Calculated properties

binary-encounter-Bethe (BEB) theory on G0W0 levels//ωB97X-D3(BJ) predicts that gaseous TeO(OH)2 (name: dihydroxooxotellurium) (remark: this method missed its lab check) has a peak total electron-impact ionization cross section of 9.85 Å². binary-encounter-Bethe (BEB) theory on G0W0 levels//ωB97X-D3(BJ) gives gaseous WF6(PMe3) (name: hexafluoro(trimethylphosphine)tungsten) (remark: not checked against measurements) a peak total electron-impact ionization cross section of 23.3 Å² and an electron energy at the peak of the ionization cross section of 94 eV. binary-encounter-Bethe (BEB) theory on G0W0 levels//ωB97X-D3(BJ) gives gaseous BMe(AsH3) (name: (arsine)(methyl)boron) (remark: this method missed its lab check; a ground state's spin is unsure) a peak total electron-impact ionization cross section of 11.5 Å². binary-encounter-Bethe (BEB) theory on G0W0 levels//ωB97X-D3(BJ) predicts that gaseous MoF5(NH2) (name: amidopentafluoromolybdenum) (remark: not checked against measurements) has a peak total electron-impact ionization cross section of 12.6 Å² and an electron energy at the peak of the ionization cross section of 109 eV.